Simulation summary

* YAg2Ga2 in P4/nmm: r2SCAN colour parameter L* 79, redness (a*) 3, CIELAB yellow-blue coordinate b* 7, metric chroma C*$_{ab}$ 8
* Sc2RhPd5 in Pbam: r2SCAN colour parameter L* 80, redness (a*) -4, CIELAB yellow-blue coordinate b* -8, metric chroma C*$_{ab}$ 9
* monoclinic Rh$_2$SnSb in P2$_1$/m, #11: r2SCAN colour parameter L* 78, redness (a*) 1, CIELAB yellow-blue coordinate b* 6, metric chroma C*$_{ab}$ 6
* cubic MnRu in Pm$\bar{3}$m, #221: r2SCAN colour parameter L* 79, redness (a*) 4, CIELAB yellow-blue coordinate b* -3, metric chroma C*$_{ab}$ 5